Calculated properties

PET-OMat-S (machine-learned potential) gives wurtzite InP (P63mc) (+3.6% uniaxial strain along [0001], other dimensions held) a strain energy per atom of 12.25 meV per atom and a uniaxial stress (tension positive) of 3.967 GPa.

DFT (PBE) gives tetragonal SnGeSi14 (P-42m) (-0.8% equibiaxial strain in (001)) a strain energy per atom of 1.393 meV per atom and a mean in-plane normal stress in the tension-positive convention of -1.273 GPa.

PET-MAD-S 1.6 (machine-learned potential) predicts that TaTi3Si4 (Pmmm) (+1.5% biaxial strain in the (001) plane) has a strain energy per atom of 4.199 meV per atom and a mean in-plane normal stress in the tension-positive convention of 3.055 GPa.

rigid-ion Morse (force field) predicts that GeSiO4 (I-4) (-3% uniaxial strain along [100]) (remark: doubtful) has a strain energy per atom of 6.249 meV per atom and a uniaxial stress (tension positive) of -3.290 GPa.

DFT (PBEsol) gives tetragonal Ga4PBi2Sb (I-42m) (+4.5% strain along [001], no Poisson relaxation) a strain energy per atom of 12.43 meV per atom and a uniaxial stress (tension positive) of 3.260 GPa.

DFT (PBE) predicts that TiTaNbCo9 (Amm2) (-3% uniaxial strain along [001]) has a strain energy per atom of 3.773 meV per atom and a uniaxial stress (tension positive) of -9.915 GPa.

DFT (PBEsol) gives Ca2AgSn (Amm2) (-0.8% uniaxial strain along [001]) (remark: doubtful) a strain energy per atom of 0.443 meV per atom.

PET-OMAD-S+D3(BJ) (machine-learned potential) predicts that alpha-quartz SiO2 (P3221) (-1% biaxial strain in the (0001) plane) has a strain energy per atom of 0.635 meV per atom and a mean in-plane normal stress in the tension-positive convention of -0.841 GPa.